DFT results

Formula & Space group & Method & Remark & ΔE$_f$ [eV atom⁻¹] \\
\hline
Y3PtLi2 & P-3m1 & DFT (PBEsol) & - & -0.38 \\
YPd2Al & P63/mmc & hybrid DFT (HSE06) & - & -1.10 \\
monoclinic Au$_2$CdSiS$_3$Se & Cm, no. 8 & WC & doubtful: it includes the strain energy of another functional's geometry & -0.27 \\
trigonal Li$_3$AcSb$_2$ & P$\bar{3}$m1, no. 164 & DFT (PBEsol) & - & -0.88 \\